Calculated properties

* CuAu5Al [Cmcm]: DFT (r2SCAN) CIELAB lightness L* 83, CIELAB red-green coordinate a* 1, b* 5, chroma (C*ab) 5